A Ga atom (bonded to 4 O; 2.44 Å from the defect) at interstitial H (charge +1; as a hydroxyl; nearest metals Ga at 2.4 Å, Ga at 2.5 Å, Ga at 2.8 Å, Ga at 3.0 Å and Ga at 3.1 Å) in Ga<sub>2</sub>O<sub>3</sub> with an amorphous structure was studied in HSE06 on r²SCAN geometries (remark: such values missed their lab check; a learned potential made the glass; includes a lasting rearrangement of the glass), where its C_Q(⁷¹Ga) equals -13.5 MHz.